With Boltzmann equation in r2SCAN, with Nd's mass set to 40, we obtain for Ca2NdNbO6 in Pc (temperature: 300, mass of: Nd, mass: 40.0) a relative coherence contribution to the lattice thermal conductivity at 300 K (BTE, r2SCAN, one element's mass changed) of 40.50 %, a four-phonon contribution to the total scattering rate of heat-carrying phonons at 300 K with one element's mass modified (BTE, r2SCAN) of 21.7 %, a mean free path above which phonons carry half of the heat at 300 K (Boltzmann transport equation, r²SCAN, altered mass for one element) of 15.0 nm, an a-axis lattice thermal conductivity κ<sub>lat</sub> at 300 K with mass substitution on one element (r2SCAN, phonon BTE) of 2.16 W/(m·K), a κ<sub>L</sub> along b at 300 K (r2SCAN, phonon BTE, modified mass for one element) of 1.99 W/(m·K) and a c-axis lattice thermal conductivity at 300 K from the Boltzmann transport equation in r2SCAN with the atomic mass of one element altered of 2.17 W/(m·K).
Calculations on spinel CdIn<sub>2</sub>O<sub>4</sub> (temperature: 300, mass of: Cd, mass: 200.6) with Boltzmann equation in r2SCAN, with Cd's mass set to 200.6 yield a relative coherence contribution to the lattice thermal conductivity at 300 K (BTE, r2SCAN, one element's mass changed) of 4.00 %, a four-phonon contribution to the total scattering rate of heat-carrying phonons at 300 K with one element's mass modified (BTE, r2SCAN) of 4.6 %, a mean free path above which phonons carry half of the heat at 300 K (Boltzmann transport equation, r²SCAN, altered mass for one element) of 117.1 nm, an a-axis lattice thermal conductivity κ<sub>lat</sub> at 300 K with mass substitution on one element (r2SCAN, phonon BTE) of 13.10 W/(m·K), a κ<sub>L</sub> along b at 300 K (r2SCAN, phonon BTE, modified mass for one element) of 13.10 W/(m·K) and a c-axis lattice thermal conductivity at 300 K from the Boltzmann transport equation in r2SCAN with the atomic mass of one element altered of 13.10 W/(m·K).
With Boltzmann equation in r2SCAN, with Y's mass set to 45, we obtain for BiO<sub>3</sub>Y in No. 161 (temperature: 300, mass of: Y, mass: 45.0) a relative coherence contribution to the lattice thermal conductivity at 300 K (BTE, r2SCAN, one element's mass changed) of 12.80 %, a four-phonon contribution to the total scattering rate of heat-carrying phonons at 300 K with one element's mass modified (BTE, r2SCAN) of 14.0 %, a mean free path above which phonons carry half of the heat at 300 K (Boltzmann transport equation, r²SCAN, altered mass for one element) of 36.1 nm, an a-axis lattice thermal conductivity κ<sub>lat</sub> at 300 K with mass substitution on one element (r2SCAN, phonon BTE) of 3.33 W/(m·K), a κ<sub>L</sub> along b at 300 K (r2SCAN, phonon BTE, modified mass for one element) of 3.33 W/(m·K) and a c-axis lattice thermal conductivity at 300 K from the Boltzmann transport equation in r2SCAN with the atomic mass of one element altered of 3.47 W/(m·K).
With Boltzmann equation in r2SCAN, with Au's mass set to 64, we obtain for AuKSe in No. 63 (temperature: 300, mass of: Au, mass: 64.0) a relative coherence contribution to the lattice thermal conductivity at 300 K (BTE, r2SCAN, one element's mass changed) of 13.68 %, a four-phonon contribution to the total scattering rate of heat-carrying phonons at 300 K with one element's mass modified (BTE, r2SCAN) of 31.5 %, a mean free path above which phonons carry half of the heat at 300 K (Boltzmann transport equation, r²SCAN, altered mass for one element) of 5.1 nm, an a-axis lattice thermal conductivity κ<sub>lat</sub> at 300 K with mass substitution on one element (r2SCAN, phonon BTE) of 1.40 W/(m·K), a κ<sub>L</sub> along b at 300 K (r2SCAN, phonon BTE, modified mass for one element) of 0.50 W/(m·K) and a c-axis lattice thermal conductivity at 300 K from the Boltzmann transport equation in r2SCAN with the atomic mass of one element altered of 0.58 W/(m·K).
With Boltzmann equation in r2SCAN, with Mg's mass set to 200.6, we obtain for MgBe2Te3 in Cc (temperature: 300, mass of: Mg, mass: 200.6) a relative coherence contribution to the lattice thermal conductivity at 300 K (BTE, r2SCAN, one element's mass changed) of 1.36 %, a four-phonon contribution to the total scattering rate of heat-carrying phonons at 300 K with one element's mass modified (BTE, r2SCAN) of 6.2 %, a mean free path above which phonons carry half of the heat at 300 K (Boltzmann transport equation, r²SCAN, altered mass for one element) of 248.9 nm, an a-axis lattice thermal conductivity κ<sub>lat</sub> at 300 K with mass substitution on one element (r2SCAN, phonon BTE) of 6.29 W/(m·K), a κ<sub>L</sub> along b at 300 K (r2SCAN, phonon BTE, modified mass for one element) of 5.97 W/(m·K) and a c-axis lattice thermal conductivity at 300 K from the Boltzmann transport equation in r2SCAN with the atomic mass of one element altered of 6.47 W/(m·K).
With Boltzmann equation in r2SCAN+rVV10, with Th's mass set to 91.2, we obtain for N<sub>2</sub>STh<sub>2</sub> in No. 164 (temperature: 300, mass of: Th, mass: 91.2) a relative coherence contribution to the lattice thermal conductivity at 300 K (BTE, r2SCAN, one element's mass changed) of 0.47 %, a four-phonon contribution to the total scattering rate of heat-carrying phonons at 300 K with one element's mass modified (BTE, r2SCAN) of 3.3 %, a mean free path above which phonons carry half of the heat at 300 K (Boltzmann transport equation, r²SCAN, altered mass for one element) of 61.1 nm, an a-axis lattice thermal conductivity κ<sub>lat</sub> at 300 K with mass substitution on one element (r2SCAN, phonon BTE) of 23.09 W/(m·K), a κ<sub>L</sub> along b at 300 K (r2SCAN, phonon BTE, modified mass for one element) of 23.09 W/(m·K) and a c-axis lattice thermal conductivity at 300 K from the Boltzmann transport equation in r2SCAN with the atomic mass of one element altered of 11.66 W/(m·K).
Calculations on Al<sub>4</sub>O<sub>11</sub>Sc<sub>4</sub> in No. 1 (temperature: 300, grain: 20, mass of: Sc, mass: 88.9) with Boltzmann equation in r2SCAN, with Sc's mass set to 88.9 yield a relative coherence contribution to the lattice thermal conductivity at 300 K (BTE, r2SCAN, one element's mass changed) of 7.25 %, a four-phonon contribution to the total scattering rate of heat-carrying phonons at 300 K with one element's mass modified (BTE, r2SCAN) of 6.1 %, a mean free path above which phonons carry half of the heat at 300 K (Boltzmann transport equation, r²SCAN, altered mass for one element) of 77.8 nm, an a-axis lattice thermal conductivity κ<sub>lat</sub> at 300 K with mass substitution on one element (r2SCAN, phonon BTE) of 8.62 W/(m·K), a κ<sub>L</sub> along b at 300 K (r2SCAN, phonon BTE, modified mass for one element) of 8.50 W/(m·K) and a c-axis lattice thermal conductivity at 300 K from the Boltzmann transport equation in r2SCAN with the atomic mass of one element altered of 7.81 W/(m·K).
Calculations on BiGa2Se4 in P4/nnc (temperature: 300, grain: 20, mass of: Se, mass: 127.6) with Boltzmann equation in r2SCAN+rVV10, with Se's mass set to 127.6 yield a relative coherence contribution to the lattice thermal conductivity at 300 K (BTE, r2SCAN, one element's mass changed) of 4.89 %, a four-phonon contribution to the total scattering rate of heat-carrying phonons at 300 K with one element's mass modified (BTE, r2SCAN) of 7.0 %, a mean free path above which phonons carry half of the heat at 300 K (Boltzmann transport equation, r²SCAN, altered mass for one element) of 57.5 nm, an a-axis lattice thermal conductivity κ<sub>lat</sub> at 300 K with mass substitution on one element (r2SCAN, phonon BTE) of 1.94 W/(m·K), a κ<sub>L</sub> along b at 300 K (r2SCAN, phonon BTE, modified mass for one element) of 1.94 W/(m·K) and a c-axis lattice thermal conductivity at 300 K from the Boltzmann transport equation in r2SCAN with the atomic mass of one element altered of 4.10 W/(m·K).
Calculations on PoSr in No. 225 (temperature: 300, mass of: Sr, mass: 20.0) with Boltzmann equation in r2SCAN, with Sr's mass set to 20 yield a relative coherence contribution to the lattice thermal conductivity at 300 K (BTE, r2SCAN, one element's mass changed) of 0.84 %, a four-phonon contribution to the total scattering rate of heat-carrying phonons at 300 K with one element's mass modified (BTE, r2SCAN) of 17.5 %, a mean free path above which phonons carry half of the heat at 300 K (Boltzmann transport equation, r²SCAN, altered mass for one element) of 93.5 nm, an a-axis lattice thermal conductivity κ<sub>lat</sub> at 300 K with mass substitution on one element (r2SCAN, phonon BTE) of 8.24 W/(m·K), a κ<sub>L</sub> along b at 300 K (r2SCAN, phonon BTE, modified mass for one element) of 8.24 W/(m·K) and a c-axis lattice thermal conductivity at 300 K from the Boltzmann transport equation in r2SCAN with the atomic mass of one element altered of 8.24 W/(m·K).
With Boltzmann equation in r2SCAN, with Cu's mass set to 16, we obtain for sulvanite Cu<sub>3</sub>NbS<sub>4</sub> in No. 215 (temperature: 300, mass of: Cu, mass: 16.0) a relative coherence contribution to the lattice thermal conductivity at 300 K (BTE, r2SCAN, one element's mass changed) of 2.42 %, a four-phonon contribution to the total scattering rate of heat-carrying phonons at 300 K with one element's mass modified (BTE, r2SCAN) of 8.0 %, a mean free path above which phonons carry half of the heat at 300 K (Boltzmann transport equation, r²SCAN, altered mass for one element) of 74.7 nm, an a-axis lattice thermal conductivity κ<sub>lat</sub> at 300 K with mass substitution on one element (r2SCAN, phonon BTE) of 7.98 W/(m·K), a κ<sub>L</sub> along b at 300 K (r2SCAN, phonon BTE, modified mass for one element) of 7.98 W/(m·K) and a c-axis lattice thermal conductivity at 300 K from the Boltzmann transport equation in r2SCAN with the atomic mass of one element altered of 7.98 W/(m·K).
With Boltzmann equation in r2SCAN+rVV10, with Ca's mass set to 207.2, we obtain for Ca<sub>2</sub>P<sub>2</sub>Se<sub>6</sub> in No. 14 (temperature: 300, mass of: Ca, mass: 207.2) a relative coherence contribution to the lattice thermal conductivity at 300 K (BTE, r2SCAN, one element's mass changed) of 14.76 %, a four-phonon contribution to the total scattering rate of heat-carrying phonons at 300 K with one element's mass modified (BTE, r2SCAN) of 16.5 %, a mean free path above which phonons carry half of the heat at 300 K (Boltzmann transport equation, r²SCAN, altered mass for one element) of 31.5 nm, an a-axis lattice thermal conductivity κ<sub>lat</sub> at 300 K with mass substitution on one element (r2SCAN, phonon BTE) of 0.77 W/(m·K), a κ<sub>L</sub> along b at 300 K (r2SCAN, phonon BTE, modified mass for one element) of 0.77 W/(m·K) and a c-axis lattice thermal conductivity at 300 K from the Boltzmann transport equation in r2SCAN with the atomic mass of one element altered of 0.72 W/(m·K).
Calculations on BeO<sub>2</sub>Zn in No. 122 (temperature: 300, mass of: Be, mass: 65.4) with Boltzmann equation in r2SCAN, with Be's mass set to 65.4 yield a relative coherence contribution to the lattice thermal conductivity at 300 K (BTE, r2SCAN, one element's mass changed) of 1.36 %, a four-phonon contribution to the total scattering rate of heat-carrying phonons at 300 K with one element's mass modified (BTE, r2SCAN) of 4.4 %, a mean free path above which phonons carry half of the heat at 300 K (Boltzmann transport equation, r²SCAN, altered mass for one element) of 139.3 nm, an a-axis lattice thermal conductivity κ<sub>lat</sub> at 300 K with mass substitution on one element (r2SCAN, phonon BTE) of 31.70 W/(m·K), a κ<sub>L</sub> along b at 300 K (r2SCAN, phonon BTE, modified mass for one element) of 31.70 W/(m·K) and a c-axis lattice thermal conductivity at 300 K from the Boltzmann transport equation in r2SCAN with the atomic mass of one element altered of 25.98 W/(m·K).
With Boltzmann equation in r2SCAN, with Cd's mass set to 200.6, we obtain for Cd<sub>2</sub>MgTe<sub>3</sub> in No. 44 (temperature: 300, mass of: Cd, mass: 200.6) a relative coherence contribution to the lattice thermal conductivity at 300 K (BTE, r2SCAN, one element's mass changed) of 1.64 %, a four-phonon contribution to the total scattering rate of heat-carrying phonons at 300 K with one element's mass modified (BTE, r2SCAN) of 18.8 %, a mean free path above which phonons carry half of the heat at 300 K (Boltzmann transport equation, r²SCAN, altered mass for one element) of 205.8 nm, an a-axis lattice thermal conductivity κ<sub>lat</sub> at 300 K with mass substitution on one element (r2SCAN, phonon BTE) of 3.87 W/(m·K), a κ<sub>L</sub> along b at 300 K (r2SCAN, phonon BTE, modified mass for one element) of 3.12 W/(m·K) and a c-axis lattice thermal conductivity at 300 K from the Boltzmann transport equation in r2SCAN with the atomic mass of one element altered of 3.55 W/(m·K).
With Boltzmann equation in r2SCAN, with Cu's mass set to 32, we obtain for delafossite CuO<sub>2</sub>Sc in No. 166 (temperature: 300, mass of: Cu, mass: 32.0) a relative coherence contribution to the lattice thermal conductivity at 300 K (BTE, r2SCAN, one element's mass changed) of 0.65 %, a four-phonon contribution to the total scattering rate of heat-carrying phonons at 300 K with one element's mass modified (BTE, r2SCAN) of 16.8 %, a mean free path above which phonons carry half of the heat at 300 K (Boltzmann transport equation, r²SCAN, altered mass for one element) of 122.2 nm, an a-axis lattice thermal conductivity κ<sub>lat</sub> at 300 K with mass substitution on one element (r2SCAN, phonon BTE) of 22.86 W/(m·K), a κ<sub>L</sub> along b at 300 K (r2SCAN, phonon BTE, modified mass for one element) of 22.86 W/(m·K) and a c-axis lattice thermal conductivity at 300 K from the Boltzmann transport equation in r2SCAN with the atomic mass of one element altered of 33.26 W/(m·K).
Calculations on MgHgSi2P4 in I-4 (temperature: 300, mass of: Hg, mass: 24.3) with Boltzmann equation in r2SCAN, with Hg's mass set to 24.3 yield a relative coherence contribution to the lattice thermal conductivity at 300 K (BTE, r2SCAN, one element's mass changed) of 1.02 %, a four-phonon contribution to the total scattering rate of heat-carrying phonons at 300 K with one element's mass modified (BTE, r2SCAN) of 12.5 %, a mean free path above which phonons carry half of the heat at 300 K (Boltzmann transport equation, r²SCAN, altered mass for one element) of 186.3 nm, an a-axis lattice thermal conductivity κ<sub>lat</sub> at 300 K with mass substitution on one element (r2SCAN, phonon BTE) of 16.27 W/(m·K), a κ<sub>L</sub> along b at 300 K (r2SCAN, phonon BTE, modified mass for one element) of 16.27 W/(m·K) and a c-axis lattice thermal conductivity at 300 K from the Boltzmann transport equation in r2SCAN with the atomic mass of one element altered of 17.01 W/(m·K).
Calculations on BaNa<sub>2</sub>O<sub>6</sub>Si<sub>2</sub> in No. 4 (temperature: 300, mass of: Ba, mass: 23.0) with Boltzmann equation in r2SCAN, with Ba's mass set to 23 yield a relative coherence contribution to the lattice thermal conductivity at 300 K (BTE, r2SCAN, one element's mass changed) of 30.99 %, a four-phonon contribution to the total scattering rate of heat-carrying phonons at 300 K with one element's mass modified (BTE, r2SCAN) of 20.7 %, a mean free path above which phonons carry half of the heat at 300 K (Boltzmann transport equation, r²SCAN, altered mass for one element) of 5.7 nm, an a-axis lattice thermal conductivity κ<sub>lat</sub> at 300 K with mass substitution on one element (r2SCAN, phonon BTE) of 1.17 W/(m·K), a κ<sub>L</sub> along b at 300 K (r2SCAN, phonon BTE, modified mass for one element) of 2.50 W/(m·K) and a c-axis lattice thermal conductivity at 300 K from the Boltzmann transport equation in r2SCAN with the atomic mass of one element altered of 1.50 W/(m·K).
Calculations on ZnPo in F-43m (temperature: 300, mass of: Zn, mass: 9.0) with Boltzmann equation in r2SCAN, with Zn's mass set to 9 yield a relative coherence contribution to the lattice thermal conductivity at 300 K (BTE, r2SCAN, one element's mass changed) of 1.04 %, a four-phonon contribution to the total scattering rate of heat-carrying phonons at 300 K with one element's mass modified (BTE, r2SCAN) of 25.8 %, a mean free path above which phonons carry half of the heat at 300 K (Boltzmann transport equation, r²SCAN, altered mass for one element) of 413.3 nm, an a-axis lattice thermal conductivity κ<sub>lat</sub> at 300 K with mass substitution on one element (r2SCAN, phonon BTE) of 15.53 W/(m·K), a κ<sub>L</sub> along b at 300 K (r2SCAN, phonon BTE, modified mass for one element) of 15.53 W/(m·K) and a c-axis lattice thermal conductivity at 300 K from the Boltzmann transport equation in r2SCAN with the atomic mass of one element altered of 15.53 W/(m·K).
With Boltzmann equation in r2SCAN, with Zr's mass set to 178.5, we obtain for Ba2Zr7O16 in R-3 (temperature: 300, grain: 20, mass of: Zr, mass: 178.5) a relative coherence contribution to the lattice thermal conductivity at 300 K (BTE, r2SCAN, one element's mass changed) of 12.74 %, a four-phonon contribution to the total scattering rate of heat-carrying phonons at 300 K with one element's mass modified (BTE, r2SCAN) of 5.3 %, a mean free path above which phonons carry half of the heat at 300 K (Boltzmann transport equation, r²SCAN, altered mass for one element) of 38.5 nm, an a-axis lattice thermal conductivity κ<sub>lat</sub> at 300 K with mass substitution on one element (r2SCAN, phonon BTE) of 4.56 W/(m·K), a κ<sub>L</sub> along b at 300 K (r2SCAN, phonon BTE, modified mass for one element) of 4.56 W/(m·K) and a c-axis lattice thermal conductivity at 300 K from the Boltzmann transport equation in r2SCAN with the atomic mass of one element altered of 6.35 W/(m·K).
Calculations on S<sub>3</sub>Ti in No. 11 (temperature: 300, mass of: Ti, mass: 91.2) with Boltzmann equation in r2SCAN+D4, with Ti's mass set to 91.2 yield a relative coherence contribution to the lattice thermal conductivity at 300 K (BTE, r2SCAN, one element's mass changed) of 2.15 %, a four-phonon contribution to the total scattering rate of heat-carrying phonons at 300 K with one element's mass modified (BTE, r2SCAN) of 10.4 %, a mean free path above which phonons carry half of the heat at 300 K (Boltzmann transport equation, r²SCAN, altered mass for one element) of 38.9 nm, an a-axis lattice thermal conductivity κ<sub>lat</sub> at 300 K with mass substitution on one element (r2SCAN, phonon BTE) of 6.85 W/(m·K), a κ<sub>L</sub> along b at 300 K (r2SCAN, phonon BTE, modified mass for one element) of 16.11 W/(m·K) and a c-axis lattice thermal conductivity at 300 K from the Boltzmann transport equation in r2SCAN with the atomic mass of one element altered of 1.35 W/(m·K).
Calculations on Mg2HgCdS4 in I-42m (temperature: 300, mass of: S, mass: 79.0) with Boltzmann equation in r2SCAN+rVV10, with S's mass set to 79 yield a relative coherence contribution to the lattice thermal conductivity at 300 K (BTE, r2SCAN, one element's mass changed) of 4.67 %, a four-phonon contribution to the total scattering rate of heat-carrying phonons at 300 K with one element's mass modified (BTE, r2SCAN) of 25.3 %, a mean free path above which phonons carry half of the heat at 300 K (Boltzmann transport equation, r²SCAN, altered mass for one element) of 16.3 nm, an a-axis lattice thermal conductivity κ<sub>lat</sub> at 300 K with mass substitution on one element (r2SCAN, phonon BTE) of 2.89 W/(m·K), a κ<sub>L</sub> along b at 300 K (r2SCAN, phonon BTE, modified mass for one element) of 2.89 W/(m·K) and a c-axis lattice thermal conductivity at 300 K from the Boltzmann transport equation in r2SCAN with the atomic mass of one element altered of 1.60 W/(m·K).
Calculations on corundum-type O<sub>3</sub>Rh<sub>2</sub> (temperature: 300, grain: 20, mass of: O, mass: 40.0) with Boltzmann equation in r2SCAN, with O's mass set to 40 yield a relative coherence contribution to the lattice thermal conductivity at 300 K (BTE, r2SCAN, one element's mass changed) of 1.00 %, a four-phonon contribution to the total scattering rate of heat-carrying phonons at 300 K with one element's mass modified (BTE, r2SCAN) of 3.0 %, a mean free path above which phonons carry half of the heat at 300 K (Boltzmann transport equation, r²SCAN, altered mass for one element) of 72.9 nm, an a-axis lattice thermal conductivity κ<sub>lat</sub> at 300 K with mass substitution on one element (r2SCAN, phonon BTE) of 40.84 W/(m·K), a κ<sub>L</sub> along b at 300 K (r2SCAN, phonon BTE, modified mass for one element) of 40.84 W/(m·K) and a c-axis lattice thermal conductivity at 300 K from the Boltzmann transport equation in r2SCAN with the atomic mass of one element altered of 46.75 W/(m·K).
With Boltzmann equation in r2SCAN, with Na's mass set to 6.9, we obtain for NaBe4P3 in R-3m (temperature: 300, mass of: Na, mass: 6.9) a relative coherence contribution to the lattice thermal conductivity at 300 K (BTE, r2SCAN, one element's mass changed) of 4.21 %, a four-phonon contribution to the total scattering rate of heat-carrying phonons at 300 K with one element's mass modified (BTE, r2SCAN) of 16.6 %, a mean free path above which phonons carry half of the heat at 300 K (Boltzmann transport equation, r²SCAN, altered mass for one element) of 17.0 nm, an a-axis lattice thermal conductivity κ<sub>lat</sub> at 300 K with mass substitution on one element (r2SCAN, phonon BTE) of 11.38 W/(m·K), a κ<sub>L</sub> along b at 300 K (r2SCAN, phonon BTE, modified mass for one element) of 11.38 W/(m·K) and a c-axis lattice thermal conductivity at 300 K from the Boltzmann transport equation in r2SCAN with the atomic mass of one element altered of 2.93 W/(m·K).
With Boltzmann equation in r2SCAN, with Mg's mass set to 65.4, we obtain for Mg<sub>3</sub>MoN<sub>4</sub> in No. 31 (temperature: 300, mass of: Mg, mass: 65.4) a relative coherence contribution to the lattice thermal conductivity at 300 K (BTE, r2SCAN, one element's mass changed) of 0.95 %, a four-phonon contribution to the total scattering rate of heat-carrying phonons at 300 K with one element's mass modified (BTE, r2SCAN) of 3.2 %, a mean free path above which phonons carry half of the heat at 300 K (Boltzmann transport equation, r²SCAN, altered mass for one element) of 166.5 nm, an a-axis lattice thermal conductivity κ<sub>lat</sub> at 300 K with mass substitution on one element (r2SCAN, phonon BTE) of 32.67 W/(m·K), a κ<sub>L</sub> along b at 300 K (r2SCAN, phonon BTE, modified mass for one element) of 28.48 W/(m·K) and a c-axis lattice thermal conductivity at 300 K from the Boltzmann transport equation in r2SCAN with the atomic mass of one element altered of 33.77 W/(m·K).
With Boltzmann equation in r2SCAN+rVV10, with Bi's mass set to 75, we obtain for AlBiCdTe in No. 160 (temperature: 300, mass of: Bi, mass: 75.0) a relative coherence contribution to the lattice thermal conductivity at 300 K (BTE, r2SCAN, one element's mass changed) of 1.00 %, a four-phonon contribution to the total scattering rate of heat-carrying phonons at 300 K with one element's mass modified (BTE, r2SCAN) of 23.0 %, a mean free path above which phonons carry half of the heat at 300 K (Boltzmann transport equation, r²SCAN, altered mass for one element) of 51.3 nm, an a-axis lattice thermal conductivity κ<sub>lat</sub> at 300 K with mass substitution on one element (r2SCAN, phonon BTE) of 6.60 W/(m·K), a κ<sub>L</sub> along b at 300 K (r2SCAN, phonon BTE, modified mass for one element) of 6.60 W/(m·K) and a c-axis lattice thermal conductivity at 300 K from the Boltzmann transport equation in r2SCAN with the atomic mass of one element altered of 5.42 W/(m·K).
With Boltzmann equation in r2SCAN, with Sr's mass set to 300, we obtain for Nb<sub>2</sub>O<sub>4</sub>Sr in No. 57 (temperature: 300, mass of: Sr, mass: 300.0) a relative coherence contribution to the lattice thermal conductivity at 300 K (BTE, r2SCAN, one element's mass changed) of 1.41 %, a four-phonon contribution to the total scattering rate of heat-carrying phonons at 300 K with one element's mass modified (BTE, r2SCAN) of 2.4 %, a mean free path above which phonons carry half of the heat at 300 K (Boltzmann transport equation, r²SCAN, altered mass for one element) of 33.4 nm, an a-axis lattice thermal conductivity κ<sub>lat</sub> at 300 K with mass substitution on one element (r2SCAN, phonon BTE) of 31.07 W/(m·K), a κ<sub>L</sub> along b at 300 K (r2SCAN, phonon BTE, modified mass for one element) of 7.20 W/(m·K) and a c-axis lattice thermal conductivity at 300 K from the Boltzmann transport equation in r2SCAN with the atomic mass of one element altered of 29.23 W/(m·K).
Calculations on AlO<sub>4</sub>Ta in No. 12 (temperature: 300, mass of: Al, mass: 181.0) with Boltzmann equation in r2SCAN, with Al's mass set to 181 yield a relative coherence contribution to the lattice thermal conductivity at 300 K (BTE, r2SCAN, one element's mass changed) of 2.14 %, a four-phonon contribution to the total scattering rate of heat-carrying phonons at 300 K with one element's mass modified (BTE, r2SCAN) of 3.6 %, a mean free path above which phonons carry half of the heat at 300 K (Boltzmann transport equation, r²SCAN, altered mass for one element) of 90.8 nm, an a-axis lattice thermal conductivity κ<sub>lat</sub> at 300 K with mass substitution on one element (r2SCAN, phonon BTE) of 11.45 W/(m·K), a κ<sub>L</sub> along b at 300 K (r2SCAN, phonon BTE, modified mass for one element) of 16.01 W/(m·K) and a c-axis lattice thermal conductivity at 300 K from the Boltzmann transport equation in r2SCAN with the atomic mass of one element altered of 12.71 W/(m·K).
With Boltzmann equation in r2SCAN+rVV10, with Se's mass set to 32.1, we obtain for As<sub>2</sub>OSe<sub>2</sub> in No. 2 (temperature: 300, mass of: Se, mass: 32.1) a relative coherence contribution to the lattice thermal conductivity at 300 K (BTE, r2SCAN, one element's mass changed) of 10.00 %, a four-phonon contribution to the total scattering rate of heat-carrying phonons at 300 K with one element's mass modified (BTE, r2SCAN) of 8.0 %, a mean free path above which phonons carry half of the heat at 300 K (Boltzmann transport equation, r²SCAN, altered mass for one element) of 21.1 nm, an a-axis lattice thermal conductivity κ<sub>lat</sub> at 300 K with mass substitution on one element (r2SCAN, phonon BTE) of 1.33 W/(m·K), a κ<sub>L</sub> along b at 300 K (r2SCAN, phonon BTE, modified mass for one element) of 2.31 W/(m·K) and a c-axis lattice thermal conductivity at 300 K from the Boltzmann transport equation in r2SCAN with the atomic mass of one element altered of 1.20 W/(m·K).
Calculations on InPSZn in No. 160 (temperature: 300, mass of: S, mass: 14.0) with Boltzmann equation in r2SCAN, with S's mass set to 14 yield a relative coherence contribution to the lattice thermal conductivity at 300 K (BTE, r2SCAN, one element's mass changed) of 1.00 %, a four-phonon contribution to the total scattering rate of heat-carrying phonons at 300 K with one element's mass modified (BTE, r2SCAN) of 15.0 %, a mean free path above which phonons carry half of the heat at 300 K (Boltzmann transport equation, r²SCAN, altered mass for one element) of 185.6 nm, an a-axis lattice thermal conductivity κ<sub>lat</sub> at 300 K with mass substitution on one element (r2SCAN, phonon BTE) of 15.29 W/(m·K), a κ<sub>L</sub> along b at 300 K (r2SCAN, phonon BTE, modified mass for one element) of 15.29 W/(m·K) and a c-axis lattice thermal conductivity at 300 K from the Boltzmann transport equation in r2SCAN with the atomic mass of one element altered of 17.45 W/(m·K).
With Boltzmann equation in r2SCAN, with Lu's mass set to 27, we obtain for delafossite AgLuO<sub>2</sub> (temperature: 300, grain: 50, mass of: Lu, mass: 27.0) a relative coherence contribution to the lattice thermal conductivity at 300 K (BTE, r2SCAN, one element's mass changed) of 0.84 %, a four-phonon contribution to the total scattering rate of heat-carrying phonons at 300 K with one element's mass modified (BTE, r2SCAN) of 17.0 %, a mean free path above which phonons carry half of the heat at 300 K (Boltzmann transport equation, r²SCAN, altered mass for one element) of 29.0 nm, an a-axis lattice thermal conductivity κ<sub>lat</sub> at 300 K with mass substitution on one element (r2SCAN, phonon BTE) of 21.61 W/(m·K), a κ<sub>L</sub> along b at 300 K (r2SCAN, phonon BTE, modified mass for one element) of 21.61 W/(m·K) and a c-axis lattice thermal conductivity at 300 K from the Boltzmann transport equation in r2SCAN with the atomic mass of one element altered of 21.48 W/(m·K).
Calculations on Cu<sub>2</sub>GeMgTe<sub>4</sub> in No. 121 (temperature: 300, mass of: Mg, mass: 112.4) with Boltzmann equation in r2SCAN+rVV10, with Mg's mass set to 112.4 yield a relative coherence contribution to the lattice thermal conductivity at 300 K (BTE, r2SCAN, one element's mass changed) of 1.98 %, a four-phonon contribution to the total scattering rate of heat-carrying phonons at 300 K with one element's mass modified (BTE, r2SCAN) of 16.9 %, a mean free path above which phonons carry half of the heat at 300 K (Boltzmann transport equation, r²SCAN, altered mass for one element) of 87.4 nm, an a-axis lattice thermal conductivity κ<sub>lat</sub> at 300 K with mass substitution on one element (r2SCAN, phonon BTE) of 5.39 W/(m·K), a κ<sub>L</sub> along b at 300 K (r2SCAN, phonon BTE, modified mass for one element) of 5.39 W/(m·K) and a c-axis lattice thermal conductivity at 300 K from the Boltzmann transport equation in r2SCAN with the atomic mass of one element altered of 4.31 W/(m·K).
With Boltzmann equation in r2SCAN, with Na's mass set to 85.5, we obtain for Na<sub>2</sub>O<sub>2</sub>Pt in No. 71 (temperature: 300, mass of: Na, mass: 85.5) a relative coherence contribution to the lattice thermal conductivity at 300 K (BTE, r2SCAN, one element's mass changed) of 1.16 %, a four-phonon contribution to the total scattering rate of heat-carrying phonons at 300 K with one element's mass modified (BTE, r2SCAN) of 21.1 %, a mean free path above which phonons carry half of the heat at 300 K (Boltzmann transport equation, r²SCAN, altered mass for one element) of 26.6 nm, an a-axis lattice thermal conductivity κ<sub>lat</sub> at 300 K with mass substitution on one element (r2SCAN, phonon BTE) of 25.51 W/(m·K), a κ<sub>L</sub> along b at 300 K (r2SCAN, phonon BTE, modified mass for one element) of 6.81 W/(m·K) and a c-axis lattice thermal conductivity at 300 K from the Boltzmann transport equation in r2SCAN with the atomic mass of one element altered of 5.39 W/(m·K).
With Boltzmann equation in r2SCAN+rVV10, with Te's mass set to 79, we obtain for Mg<sub>3</sub>STe<sub>2</sub> in No. 9 (temperature: 300, grain: 20, mass of: Te, mass: 79.0) a relative coherence contribution to the lattice thermal conductivity at 300 K (BTE, r2SCAN, one element's mass changed) of 1.46 %, a four-phonon contribution to the total scattering rate of heat-carrying phonons at 300 K with one element's mass modified (BTE, r2SCAN) of 12.2 %, a mean free path above which phonons carry half of the heat at 300 K (Boltzmann transport equation, r²SCAN, altered mass for one element) of 123.1 nm, an a-axis lattice thermal conductivity κ<sub>lat</sub> at 300 K with mass substitution on one element (r2SCAN, phonon BTE) of 8.98 W/(m·K), a κ<sub>L</sub> along b at 300 K (r2SCAN, phonon BTE, modified mass for one element) of 7.70 W/(m·K) and a c-axis lattice thermal conductivity at 300 K from the Boltzmann transport equation in r2SCAN with the atomic mass of one element altered of 8.96 W/(m·K).